At the an optimally tuned hybrid (PBE-based, with a spin-orbit correction) level, rhombohedral Ca$_{3}$Al$_{2}$As$_{2}$Se$_{2}$ (#166) shows a calculated excess of the least direct gap over the band gap, by the optimally tuned hybrid of 0.58 eV.
According to an optimally tuned hybrid (PBE-based, with a spin-orbit correction), rhombohedral CuZnScS$_{3}$ (#160) has a calculated excess of the least direct gap over the band gap, by the optimally tuned hybrid of 0.62 eV.
According to an optimally tuned hybrid (PBE-based, with a spin-orbit correction), hexagonal KNbO$_{2}$ (#187) has a calculated excess of the least direct gap over the band gap, by the optimally tuned hybrid of 0.35 eV.
According to an optimally tuned hybrid (PBE-based, with a spin-orbit correction), cubic Cs$_{2}$Ge$_{2}$Se$_{5}$ (#215) has a calculated excess of the least direct gap over the band gap, by the optimally tuned hybrid of 0.00 eV.
At the an optimally tuned hybrid (PBE-based, with a spin-orbit correction) level, monoclinic ordered Ga$_{0.5}$Al$_{0.5}$Te (#8) shows a calculated excess of the least direct gap over the band gap, by the optimally tuned hybrid of 0.07 eV.
According to an optimally tuned hybrid (PBE-based, with a spin-orbit correction), orthorhombic TlAsS$_{3}$ (#71) has a calculated excess of the least direct gap over the band gap, by the optimally tuned hybrid of 0.05 eV.
According to an optimally tuned hybrid (PBE-based, with a spin-orbit correction), cubic BaSrAlTaO$_{6}$ (#216) has a calculated excess of the least direct gap over the band gap, by the optimally tuned hybrid of 0.00 eV.
At the an optimally tuned hybrid (PBE-based, with a spin-orbit correction) level, rhombohedral AlGeTe (#166) shows a calculated excess of the least direct gap over the band gap, by the optimally tuned hybrid of 0.00 eV.
According to an optimally tuned hybrid (PBE-based, with a spin-orbit correction), monoclinic Cd$_{2}$Sb$_{3}$I (#15) has a calculated excess of the least direct gap over the band gap, by the optimally tuned hybrid of 0.18 eV.
At the an optimally tuned hybrid (PBE-based, with a spin-orbit correction) level, orthorhombic GaTeI (#58) shows a calculated excess of the least direct gap over the band gap, by the optimally tuned hybrid of 0.04 eV.
According to an optimally tuned hybrid (PBE-based, with a spin-orbit correction), orthorhombic ordered BeSn$_{0.5}$Si$_{0.5}$P$_{2}$ (#31) has a calculated excess of the least direct gap over the band gap, by the optimally tuned hybrid of 0.53 eV.
At the an optimally tuned hybrid (PBE-based, with a spin-orbit correction) level, Na2LiBiO4 (P2/c) shows a calculated excess of the least direct gap over the band gap, by the optimally tuned hybrid of 0.24 eV.